When LiPO₃ [R3m] is calculated with PBE0@PBE, the computed energy band gap is 5.82 eV.